Computed values

Compound; Symmetry; Case; Theory; Remark; Energy of formation [eV/atom]
Ag₂AlGaTe₄; Pc; -; GAM; -; -0.2
Ag₂WBr₆; R3̄; -; r²SCAN; doubtful: it includes the strain energy of another functional's geometry; -0.5
V₈Ni; I4/mmm; -; LDA; doubtful: it includes the strain energy of another functional's geometry; -0.1
Ca₂Ni₃As; R3̄m; -; AM05; doubtful: it includes the strain energy of another functional's geometry; -0.4
RuIrNi₃Al₅; P1̄; ordering with P1̄ symmetry, 67% of pairs unlike; PBEsol; -; -0.6
Cd2Pb; Fm-3m; -; PBEsol; -; 0.2
Sc₄As₃P; Pm3̄m; -; PET-OMat-S (machine-learned potential); -; -1.4
Cs₂TeCl₄I₂; I4/m; -; vdW-DF3-opt1; -; -1.4
MoNi₃; P6₃/mmc; -; MACE-MPA-0 (machine-learned potential); -; -0.1
Rb3NbO4; I-42m; -; LDA; doubtful: it includes the strain energy of another functional's geometry; -2.4
Nb₃Cr₂Mo₄; P3̄m1; -; PBEsol; -; 0.0
V₅MnOs₄; P4/mmm; -; PBEsol; -; -0.2
HfMoNb; I4mm; -; r²SCAN; -; -0.1
Ni₂PtAl₃; P3m1; -; MACE-MPA-0 (machine-learned potential); -; -0.4
Hf8V; I4/mmm; -; r²SCAN; doubtful: it includes the strain energy of another functional's geometry; 0.2
SnGe3Se4; Pmmm; -; r²SCAN; -; -0.2